We ran DFT (r2SCAN) on HgZnSe$_{2}$ in P3m1 (under 3 GPa pressure) (remark: doubtful: the gap is so narrow that the bands may be crossed or inverted) and found that its theoretical E$_{g}$^dir is 0.139 eV.